Computed values

PET-OMat-S (machine-learned potential) run on LaPtGe2Si (space group I4mm) finished: formation energy = -0.79 eV per atom
MACE-MPA-0 (machine-learned potential) run on cubic Ag3PO4 (silver(I) phosphate) (space group P-43m) finished: formation energy = -1.18 eV per atom; vs expt.: Ag3PO4 (P-43n): formation enthalpy = -1005 kJ/mol (298 K)
PET-OMat-S (machine-learned potential) run on trigonal SnPt4S7Se3 (space group P3m1) (remark: doubtful: it includes the strain energy of another functional's geometry) finished: formation energy = -0.35 eV per atom
SevenNet-0 (machine-learned potential) run on tetragonal BaMgAsH (space group P4/nmm) finished: formation energy = -0.87 eV per atom
MS-PBEl run on tetragonal BaPbMnO4 (space group I4mm) (remark: doubtful: it includes the strain energy of another functional's geometry) finished: formation energy = -1.85 eV per atom
PBEsol run on CuZnHgBS4 (space group I-4) finished: formation energy = -0.45 eV per atom
r2SCAN+rVV10 run on MgTaCoAu (space group P4mm) (remark: doubtful: it includes the strain energy of another functional's geometry) finished: formation energy = -0.11 eV per atom
MACE-MPA-0 (machine-learned potential) run on Ru2NiSi2 (space group I4mm) finished: formation energy = -0.46 eV per atom
PET-MAD-S 1.6 (machine-learned potential) run on rhombohedral WPo3Se8 (space group R-3m) (remark: doubtful: it includes the strain energy of another functional's geometry) finished: formation energy = -0.13 eV per atom
PBEsol run on monoclinic La4MoSbSe2 (space group P2/m) finished: formation energy = -0.93 eV per atom
r2SCAN run on VAg6In (space group P4/mmm) (remark: not the ground state) finished: formation energy = 0.11 eV per atom
PBEsol run on hexagonal Y6FeSb2 (space group P-62m) finished: formation energy = -0.60 eV per atom
r2SCAN run on orthorhombic Cd6SSe2Te3 (space group Pmm2) finished: formation energy = -0.65 eV per atom
PBEsol run on monoclinic Mg3S2Se (space group Cc) finished: formation energy = -1.34 eV per atom
PBEsol run on rhombohedral PbSi7C3Ge5 (space group R3m) finished: formation energy = 0.40 eV per atom
PBEsol run on rhombohedral ordered In0.4Al0.6P (space group R3m) finished: formation energy = -0.40 eV per atom